Computed values

crystal, space group, case, functional, remark, E_int of the pair (< 0 for attraction) [eV]
Ti₁₁PbAu₄, No. 141, widely separated impurity pair, HSE, doubtful: it includes the strain energy of another functional's geometry, -0.272
Ti₄Ag₂Al₉Fe, No. 65, middle impurity pair, HSE, doubtful: it includes the strain energy of another functional's geometry, 0.174
Ga₇AlSiAs₇, No. 1, two solute atoms near each other, HSE, doubtful: it includes the strain energy of another functional's geometry, -0.086
LiW₁₅, No. 166, two solute atoms near each other, MACE-MPA-0 (machine-learned potential), -, -0.084
W₉Tl₂Si₁₆, No. 5, middle impurity pair, r²SCAN, doubtful, -0.495
Ta₃W₃S₆SbTe₅, No. 157, two solute atoms near each other, r²SCAN+D3(BJ), "doubtful: the cells may differ in a second way, such as a distortion that only some of them made, so their differences needn't come from the stated change", -0.427
Ba₆Au₃Cu₉Zn₂As₁₀, No. 3, widely separated impurity pair, SG4, doubtful: it includes the strain energy of another functional's geometry, 0.350
Pd₇AuNi₄Zn₄, No. 227, widely separated impurity pair, GGA-PBEsol, "doubtful: the cells may differ in a second way, such as a distortion that only some of them made, so their differences needn't come from the stated change", 0.025
In6Ga12As3Bi2Sb13, P31m, middle pair, GGA-PBEsol, doubtful: the reference from which the result counts may be unsound, -0.030
Au₂Ag₂GaSn₇, No. 1, widely separated impurity pair, HSE, doubtful: it includes the strain energy of another functional's geometry, -0.041
Be₂Cu₄Sn₂PS₇, No. 46, middle impurity pair, PET-MAD-S 1.6 (machine-learned potential), -, -0.243
Ca₂Ta₂₅C₂₇, No. 71, two solute atoms near each other, HSE, doubtful: it includes the strain energy of another functional's geometry, 0.138
Mg19Sn2In3, P1, far pair, TM, doubtful: it includes the strain energy of another functional's geometry, -0.107
Ag₉AuSn₄, No. 1, middle impurity pair, MACE-MPA-0 (machine-learned potential), -, 0.000
Co₇ReFe₈, No. 65, middle impurity pair, GGA-PBEsol, doubtful, -0.054
Al₂₁Si₂P₁₀As₉, No. 1, middle impurity pair, LDA, doubtful: it includes the strain energy of another functional's geometry, -0.062
BaNb₆AgO₉, No. 8, two solute atoms near each other, SevenNet-0 (machine-learned potential), -, 0.424
Y9Cu2Pd22Au3, P1, middle pair, GGA-PBEsol, doubtful: the reference from which the result counts may be unsound, 0.025
Co2S25, P1, far pair, rVV10, "doubtful: the cell, or its vacuum, may be too small for this result", -1.008
Zr₂Rh₂₅, No. 166, widely separated impurity pair, HSE, doubtful: it includes the strain energy of another functional's geometry, 0.367
Fe₄RuSi₇, No. 38, widely separated impurity pair, SCAN, doubtful: it includes the strain energy of another functional's geometry, 0.546
ZrAl₈B₁₈, No. 15, middle impurity pair, MS-B86bl, doubtful: it includes the strain energy of another functional's geometry, 0.288
Mg₇CuSi₄, No. 6, widely separated impurity pair, mBEEF, doubtful: it includes the strain energy of another functional's geometry, -0.050
ZrMo3S7Cl, P1, close pair, optB88-vdW, doubtful: it includes the strain energy of another functional's geometry, 0.389